Computed values

In2AsP in I-42d, No. 122, (001) surface plane, outermost layer a half-occupied layer of In, subsurface AsP by r2SCAN+rVV10 → surface energy 0.97 J/m²
CaAlO(BO3) in Ccc2, No. 37, (130) surface plane, outermost layer O, subsurface O (out of 3 O), CaAl, AlO, O2B, 2 O (out of 3 O), O and CaB by r2SCAN → computed gap at face 4.14 eV
Mn3B in Cmcm, No. 63, (010) surface plane, outermost layer Mn, subsurface 2 Mn by r2SCAN → surface energy 1.93 J/m²
Ag2InGaSe4 in I-4, No. 82, point defect In_Ag, 2a site (0, 0, 0), most favorable growth conditions for the defect by r2SCAN+rVV10 with HSE06 band edges (remark: further charges may be stable) → formation energy with Fermi level in mid gap 0.44 eV
ZB indium(III) phosphide, Mg_In–V_In pair by r2SCAN (remark: Mg_In–v_In(0) can rearrange into a lower defect; the host may rearrange around Mg_In–v_In(0); Mg_In–v_In can rearrange into a lower defect) → transition level above valence band (0/-3) 0.88 eV
Rb3AuGe4 in Pmmn, No. 59, point defect As_Ge, 4f position, fractional coordinates 0.55, 0.25, 0.56 by HSE06 (remark: further charges may be stable) → transition level above valence band (+1/0) 1.25 eV, transition level below conduction band (+1/0) 0.06 eV
MgZrN2 in R-3m, Mg on Zr's site by r2SCAN with HSE06 band edges (remark: further charges may be stable) → transition level above valence band (0/-1) 0.01 eV, transition level below conduction band (0/-1) 2.04 eV, transition level above valence band (-1/-2) 0.02 eV, transition level below conduction band (-1/-2) 2.02 eV
MgHg2S3 in Cmc21, (010) surface, ending in S over MgHg2S2, from the bulk band edges by r2SCAN+rVV10 → ionization potential 6.24 eV